Calculated properties

formula & system & functional & remark & XPS chemical shift of Hf 4f7/2 from the substrate component [eV] \\
\hline
fluorinated m-HfO$_2$($\bar{1}$11) slab with 18.3 F atoms per nm² of surface & surface Hf atom (bonded to 7 O and F; 5.5 Å below the adsorbate-free surface's top heavy atom) beside intact adsorbed InMe3, coverage 0.76 × 10¹⁴ cm⁻² & HSE06 ΔSCF on r²SCAN+rVV10 geometries & its lab check passed, but had no case like this; the surface is metastable, as it has a lower form; partly dissociated, with a bond stretched by over 18%; at best metastable, as a reacted form is lower; a bond of the surface opens; less sure for a transition metal in a compound & 0.05 \\